Mg2HgO3 (magnesium mercury oxide) in No. 10; LDA; electronic density of states near the Fermi level (within about 0.4 eV) 0.133 states/eV per atom
Ba4TiRuO8 (barium titanium ruthenium oxide) in No. 65, -1.5% [010] uniaxial strain, lateral dimensions fixed; LDA; electronic density of states near the Fermi level (within about 0.4 eV) 0.267 states/eV per atom; spin polarization ratio near the Fermi energy -82.98 %; max. atomic spin moment m_s 1.249 Bohr magnetons
FeNi2S4 (iron nickel sulfide) in No. 227, keeping the FeCr2S4 lattice; PBEsol; electronic density of states near the Fermi level (within about 0.4 eV) 0.606 states/eV per atom; spin polarization ratio near the Fermi energy -28.73 %
Sn5ZnSe5Te in No. 25; PBEsol; electronic density of states near the Fermi level (within about 0.4 eV) 0.163 states/eV per atom
Sc3YN2 (scandium yttrium nitride) in No. 194, ε_biax = -2.4% in the (0001) plane; PBEsol; electronic density of states near the Fermi level (within about 0.4 eV) 0.661 states/eV per atom; total energy per atom referenced to zero strain 17.27 meV/atom; mean biaxial stress (tension positive) -7.365 GPa
Pt-Ga-Sn compound Pt2GaSn in No. 43; optB88-vdW; electronic density of states near the Fermi level (within about 0.4 eV) 0.336 states/eV per atom
Ni-Cu compound NiCu4 in No. 84, at p = 8 GPa; r2SCAN; electronic density of states near the Fermi level (within about 0.4 eV) 0.441 states/eV per atom
Mg-Pb compound MgPb2 in No. 62; r2SCAN; electronic density of states near the Fermi level (within about 0.4 eV) 0.443 states/eV per atom
Ti3Ni4Ge2Si2 in No. 71, ε_biax = +2% in the (001) plane; r2SCAN; electronic density of states near the Fermi level (within about 0.4 eV) 0.507 states/eV per atom; total energy per atom referenced to zero strain 11.28 meV/atom; mean biaxial stress (tension positive) 6.747 GPa
Mg2OsGa3 in R-3m; PBEsol; electronic density of states near the Fermi level (within about 0.4 eV) 0.386 states/eV per atom; Hill shear modulus 64.94 GPa; Young's modulus (Voigt–Reuss–Hill average) 163.0 GPa; C11 167.6 GPa; C12 60.21 GPa; C13 76.44 GPa
ordered HfS1.2Te0.8 in No. 156; LDA; electronic density of states near the Fermi level (within about 0.4 eV) 0.273 states/eV per atom
Hf-Sc-Ru-Ir compound Hf3Sc3Ru4Ir2 in No. 123; HSE06; electronic density of states near the Fermi level (within about 0.4 eV) 0.200 states/eV per atom